Computed values

crystal  space group  case  method  remark  result
polar orthorhombic (Pca21) ZrO2 with Nb on 12.5% of the cation sites and N on 6.25% of the anion sites  -  stress-free, one quasi-random Zr28Nb4O60N4 cell  r2SCAN+rVV10  not checked against measurements  orientationally averaged ε∞ 5.50
amorphous HfO2 with 6.7 OH per nm²  -  O atom (in CO2; bonded to C; accepting an H bond from O) of reacted CO2 (turned into CHO3 (with OH from the slab, on Hf)), coverage 0.84 per nm²  r2SCAN ΔSCF on r2SCAN+rVV10 geometries  not checked against measurements; one small patch, and a learned potential made the glass; other products may be lower  chemical shift ΔEb of the oxygen 1s binding energy relative to oxygen bonded to carbon in CO₂ vapour -5.55 eV; initial-state part of BE(O 1s) − BE(1s of C-bonded O in CO₂ gas) -3.39 eV; screening term in ΔEB(O 1s) relative to C-bound O in CO₂(g) -2.16 eV
non-crystalline In–Ga–Zn oxide with [In]:[Ga]:[Zn] = 2:1:3  -  O atom (bonded to 1 In, 1 Ga and 1 Zn; 2.79 Å from the defect) at an O vacancy holding one H (charge -1; as H on metal; the missing O was bonded to 2 In, 1 Ga and 1 Zn; nearest metals In at 2.1 Å, Zn at 2.1 Å, Ga at 2.1 Å, In at 2.2 Å and Zn at 3.3 Å)  HSE06 on r2SCAN geometries  such values missed their lab check; a learned potential made the glass; metals trap two of the electrons, and in HSE06 such forms are almost never as stable as charge +1; includes a lasting rearrangement of the glass  ¹⁷O NMR quadrupolar coupling parameter C_Q 4.72 MHz
amorphous SiOCN with 11% H (modelled as Si40O40N18C10H14)  -  one HCl molecule, at one cell's bottleneck, centred 1.96 Å from the nearest atom of the undisturbed glass, closest contact H to O 2.07 Å  r2SCAN+rVV10  not checked against measurements; the glass is a bond-switching model; for the intact gas, which may also react with the glass  energy barrier for permeation from the gas phase to the highest saddle point on the most favourable path through the glass 0.17 eV; diffusion activation energy ED (maximum along the most favourable pathway through the glass, measured from the most stable site) 0.76 eV; ΔE_ZPE for the barrier to permeation 0.05 eV
elementary step CHCCHCCCHCHO* + O* → CHCCHCCCHCO* + OH* on Ru(101̄1)  -  -  harmonic transition-state theory on optB88-vdW//rev-vdW-DF2  the same calculation in rev-vdW-DF2 missed its lab check on barriers; a lower path, on which other bonds change too, may exist; the barrier may be far too high, as the path may not begin at the reactant's lowest pose  log10 of the forward rate constant in s⁻¹ at 200 °C, per site at unit coverages -5.2; log10 of the forward rate constant in s⁻¹ at 300 °C, per site at unit coverages -2.1; log10 of the forward rate constant in s⁻¹ at 400 °C, per site at unit coverages 0.2; log10 of the reverse rate constant in s⁻¹ at 300 °C, per site at unit coverages -1.9
c-BN  -  H_N, growth conditions chosen to minimise the dopant's formation energy, chemical potentials of -0.71 eV (H) and -2.63 eV (N) referenced to the elements  r2SCAN with HSE06 band edges  not checked against measurements  ΔEf(q = +2) with the Fermi energy at the VBM -0.55 eV; ΔEf(q = +1) with the Fermi energy at the VBM 2.63 eV; ΔEf(q = 0) with the Fermi energy at the VBM 6.23 eV; ΔEf(q = -1) with the Fermi energy at the VBM 11.06 eV; ΔEf(q = -2) with the Fermi energy at the VBM 14.27 eV; E_form (EF at midgap) 5.24 eV
a free-standing (01-11) film of 6 cation layers cut from hexagonal (P-3m1) La2O3  -  indexed on a 3.9 × 3.9 × 6.1 Å cell, 2×1 cell, with 3 H2O taken up on each face per 55 Å² cell  one-shot HSE06 on r2SCAN+rVV10 orbitals and geometries  not checked against measurements  energy relative to the bulk hexagonal (P-3m1) phase and free H2O at 0 K -102.6 meV per cation
a-Ga₂O₃  -  Ga atom (bonded to 6 O; 2.98 Å from the defect) at interstitial H (charge -1; as H on metal; nearest metals Ga at 1.5 Å, Ga at 2.9 Å, Ga at 2.9 Å, Ga at 3.0 Å and Ga at 3.3 Å)  DFT-r2SCAN  such values missed their lab check; a learned potential made the glass; usually not the lowest form at this charge  C_Q (e²qQ/h) of ⁷¹Ga 8.3 MHz; quadrupolar asymmetry 0.16
α-cristobalite SiO2(101) with 4.9 single silanols per nm²  -  Cl atom (in CH3Cl2HfO; bonded to Hf; Cl-Hf 2.39 Å) of the adsorbed product of the step O-HfCl3* + MeOH → O-HfCl2(OMe)* + HCl (earlier: HfCl4 binds at O-H and loses Cl as HCl), coverage 0.61 per nm²  r2SCAN ΔSCF on r2SCAN+rVV10 geometries  not checked against measurements; the product may have lower forms  chemical shift ΔEb of the chlorine 2p3/2 binding energy relative to chlorine bonded to hafnium in HfCl₄ vapour -1.33 eV; initial-state part of BE(Cl 2p3/2) − BE(2p3/2 of Hf-bonded Cl in HfCl₄ gas) -0.79 eV; screening term in ΔEB(Cl 2p3/2) relative to Hf-bound Cl in HfCl₄(g) -0.54 eV
zinc-blende GaAs  F-43m  W on Ga's site  DFT-HSE06  -  emission linewidth at 300 K for hole capture by the 0 charge state 0.20 eV
Cu substituting for Si at the Σ13 (510)[001] symmetric tilt grain boundary in diamond-cubic Si  -  charge state q = 0, one solute per 1.51 nm² of boundary  DFT-HSE06  not checked against measurements  minimum segregation energy over all sites, relative to a substitutional site in bulk Si (negative if bound) -0.94 eV
the gas-phase ion-pair formation e⁻ + InCl3(OMe2) → InCl2(OMe2)⁺ + Cl⁻ + e⁻  -  -  r2SCAN-D4//ωB97X-D3(BJ)  not checked against measurements  0 K thermochemical limit for the reaction 7.36 eV
beryllium–iron neutral-atom pair in isolation  -  energies in the center-of-mass system, collision at zero impact parameter, lowest state found  scalar-relativistic ωB97M-V  not checked against measurements  r_min at 1000 eV 0.2885 Å; r_min at 3000 eV 0.1729 Å
AlN in the flat-layer P6_3/mmc-type hexagonal structure (planarity imposed), with Zn on 6.25% and Mo on 2.08% of cation sites  -  fully relaxed, single Al₄₄Zn₃MoN₄₈ SQS  HSE06 on r2SCAN+rVV10 geometries  not checked against measurements  ΔEv relative to wurtzite (anion alignment) 0.76 eV; CBO with respect to the wurtzite phase (anion-aligned, positive if higher than in wurtzite) 0.09 eV
elementary step MoO₂Br₂* + B* → MoO₂Br* + BBr* on Mo(110)  -  -  harmonic transition-state theory on RPBE//rev-vdW-DF2  -  log10 of the forward rate constant in s⁻¹ at 200 °C, per site at unit coverages 1.7; log10 of the forward rate constant in s⁻¹ at 300 °C, per site at unit coverages 3.6; log10 of the forward rate constant in s⁻¹ at 400 °C, per site at unit coverages 5.0; log10 of the reverse rate constant in s⁻¹ at 300 °C, per site at unit coverages 6.8
a-InGaZnO₄  -  O atom (bonded to 3 In and 1 Zn; 2.54 Å from the defect) at an O vacancy holding two H (charge +2; as one H on metal and a hydroxyl; the missing O was bonded to 2 In, 1 Ga and 1 Zn; nearest metals Ga at 2.0 Å, In at 2.2 Å, Zn at 2.5 Å, In at 2.5 Å and Zn at 3.2 Å)  DFT-r2SCAN  such values missed their lab check; a learned potential made the glass  ¹⁷O NMR quadrupolar coupling parameter C_Q -1.96 MHz; quadrupolar asymmetry 0.58
Al  Fm3̄m, cubic  Ag on Al's site at the coherent twin boundary on (111), relative to the bulk site  RPBE on rescaled r2SCAN geometries (VASP)  not checked against measurements  site energy at 0.0 Å from the fault center (hexagonal stacking) -0.003 eV; relative energy of the site with local cubic stacking at a distance of 2.3 Å from the middle of the fault 0.026 eV; relative energy of the site with local cubic stacking at a distance of 4.6 Å from the middle of the fault -0.012 eV
bare Pt(111)  -  reaction Mo(PhEt)2 → Mo(PhEt)* + PhEt* (Mo(PhEt)2 = bis(ethylbenzene)molybdenum), 1.07 nm² cell, gas at 10 Pa  transition-state theory on r2SCAN+rVV10  this method missed its lab check on sticking probabilities; a by-product's leaving isn't counted; a structure isn't fully relaxed; crowded by its periodic images; from a constrained structure, not a true saddle; its electronic state is in doubt; the adsorbed molecule has a nearly broken bond; with estimated vibrations  log10(r_net / s⁻¹) per site at 150 °C, competing reactions neglected 3.5; log10(r_net / s⁻¹) per site at 250 °C, competing reactions neglected 3.8; log10(r_net / s⁻¹) per site at 350 °C, competing reactions neglected 3.8; log10(r_net / s⁻¹) per site at 450 °C, competing reactions neglected 3.8
AlF₂(ads) → AlF(ads) + F(ads) on Al-terminated Al₃Ta(110)  -  -  optB88-vdW//rev-vdW-DF2  this method puts whole depositions too far uphill  ΔrE for separately adsorbed species 0.71 eV
the gas-phase dissociation Zr(MeCp)2Me → Zr(MeCp)2 + CH3  -  -  PBE0-D3(BJ)//ωB97X-D3(BJ)  not checked against measurements  energy required to break the bond at T = 0 K 2.86 eV
Pca2_1 Hf₀.₅Zr₀.₅O₂ (101) slab in vacuum (8 cation layers)  -  c-axis polarization, alternating hafnium and zirconium planes, uptake of 1 OH⁻ per 37 Å² on the positive face and as many H⁺ on the negative face  r2SCAN+rVV10  not checked against measurements  average cation Bader charge in cation layer 7 (counted from the positive polar surface) 2.67 e; average cation Bader charge in cation layer 8 (counted from the positive polar surface) 2.60 e
BP  F4̄3m, cubic  perfect screw dislocation, 1/2⟨110⟩ dislocation, line along ⟨110⟩, most stable core structure found, dipole array with a core–core distance of 16 Å  DFT-r2SCAN  the same calculation in HSE06 missed its lab check  energy of the highest occupied state above the bulk valence band maximum, for a bulk band gap of 1.42 eV 0.15 eV; lowest unoccupied level relative to the bulk VBM (bulk band gap 1.42 eV) 1.19 eV
Nb,N-codoped monoclinic HfO₂ (P21/c) with Nb on 12.5% of cation sites and N on 6.25% of anion sites  -  fully relaxed, single Hf₂₈Nb₄O₆₀N₄ SQS  HSE06 on r2SCAN+rVV10 geometries  not checked against measurements  calculated E_gap (counting any defect levels) 4.10 eV
Ta₃N₅ (amorphous)  -  one H2O molecule, at rest in the lowest-energy site of one cell, centered 2.43 Å from the nearest atom of the pristine glass, shortest contact H–N 1.54 Å  r2SCAN+rVV10  a learned potential made the glass; for the intact gas, which may also react with the glass  highest harmonic frequency of the guest (host atoms fixed) 3520 1/cm; 2nd highest harmonic vibrational wavenumber of the guest in the rigid glass 2430 1/cm; 3rd largest harmonic wavenumber of the guest species with the host immobilized 1540 1/cm; rigid-host harmonic frequency ω of guest mode 4 (in descending order of frequency) 940 1/cm; rigid-host harmonic frequency ω of guest mode 5 (in descending order of frequency) 800 1/cm; rigid-host harmonic frequency ω of guest mode 6 (in descending order of frequency) 620 1/cm
clean (0001) surface of ruthenium in comparison with amorphous SiO₂ bearing 4.1 OH per square nanometer  -  initial uptake of TiI4 with no inhibitor, precursor pressure at the surface 10 Pa  transition-state theory on optB88-vdW//r2SCAN+rVV10 (no better than guessing on published processes)  r2SCAN+rVV10 missed its lab check on sticking probabilities; first steps on ideal surfaces, not a film's selectivity; one patch of a glass that a learned potential made; the slab has a lower form; this approach missed its lab check on selectivity; uptake on Ru(0001) may be too high; uptake on SiO2 may be too low  log10 of the relative uptake rate on Ru(0001) versus SiO₂ at 250 °C 1.1; log10 of the relative uptake rate on Ru(0001) versus SiO₂ at 400 °C 2.1; log10 of the relative uptake rate on Ru(0001) versus SiO₂ at 550 °C 2.7
Zr₃Al  Pm3̄m, cubic  at stoichiometry  r2SCAN + transition-state theory with r2SCAN vibrations  this method missed its lab check on diffusion in compounds; leaves out a mechanism that could be faster; a lower path may exist  Ea of the net-transport (non-tracer) diffusivity of Zr at 300 °C 3.21 eV; log10 D_Zr (cm²/s) at 100 °C, net transport, not tracer -43.9; log10 D_Zr (cm²/s) at 300 °C, net transport, not tracer -28.8; log10 D_Zr (cm²/s) at 400 °C, net transport, not tracer -24.6; pre-exponential factor of the net-transport (not tracer) diffusion coefficient of Zr 0.3 cm²/s; diffusion activation volume of Zr, net mass transport rather than tracer 0.66 atomic volumes
adsorbed H₂ on Rh(111)  -  -  r2SCAN+rVV10//rev-vdW-DF2  the same calculation in rev-vdW-DF2 missed its lab check on binding energies; the slab's lower magnetic state isn't used  Gibbs adsorption energy within the harmonic approximation at 200 °C and 10 Pa 0.25 eV; Gibbs adsorption energy within the harmonic approximation at 300 °C and 10 Pa 0.44 eV; Gibbs adsorption energy within the harmonic approximation at 400 °C and 10 Pa 0.62 eV
a free-standing (10-10) film of 5 cation layers cut from wurtzite (P63mc) GaN  -  bare  one-shot HSE06 on r2SCAN+rVV10 orbitals and geometries  not checked against measurements; the k-mesh can miss a band edge  ionisation energy I (mean of top and bottom faces) 6.49 eV; electron affinity E_vac − EC (avg. of both sides) 3.65 eV; calculated E_gap (counting any surface states) 2.83 eV
the gas-phase abstraction Rh(C2H4)2(acac) + CH3 → Rh(CH3C(O)CHC(CH2)O)(C2H4)2 + CH4  -  acac: acetylacetonate  ωB97X-D3(BJ)  -  bond length r(C–H) (reactant 1, reacting bond) 1.10 Å; Mayer bond order (MBO) of the reactive C–H bond in the first reactant 0.96; first reactant's Hirshfeld charge on rhodium 0.36 e; Hirshfeld partial charge on C at the reaction center of the first reactant -0.12 e
Si₂N₂O (amorphous)  -  reaction Si-N + NH3 → Si-NH2 + H-N of one molecule with one Si-N bond, bond selected as typical, Si–N distance 1.75 Å, first shell of 4 N for the attacked Si and 3 Si for the leaving N, Si–N–Si angles involving the bond 90°, 151°  r2SCAN on r2SCAN+rVV10 geometries  barely checked against measurements; a learned potential made the glass; other bonds change too; probably about 0.2 eV too low, to judge by coupled cluster on molecules; the highest of 2 saddles; includes the molecule's move from another atom, where it may react more easily; leaves out any barrier to the bond's final parting  activation energy relative to the molecule's lowest-energy state next to the bond 2.49 eV
TiN(100) (clean surface)  -  reaction Mo(PhEt)2 → C16H19Mo* + H* (by C-H scission, on the surface's metal atoms; Mo(PhEt)2 = bis(ethylbenzene)molybdenum) at a full inhibitor layer of aniline (bound by aniline → C6H6N* + ½ H2; 4.5 per nm²), cell footprint 1.78 nm², gas pressure set to 10 Pa  transition-state theory on r2SCAN+rVV10  not checked against measurements; a structure isn't fully relaxed; from a constrained structure, not a true saddle; the final products' energy is unknown; with estimated vibrations  log10(r_net / s⁻¹) per site at 150 °C, competing reactions neglected -45.5; log10(r_net / s⁻¹) per site at 250 °C, competing reactions neglected -37.2; log10(r_net / s⁻¹) per site at 350 °C, competing reactions neglected -31.5
the reaction CH3NH2* → CH3* + NH2* on Al-terminated RuAl(100)  -  -  rev-vdW-DF2  this method missed its lab check; the program warned about an electronic state  intrinsic activation energy of the surface step, from the adsorbed reactant 1.81 eV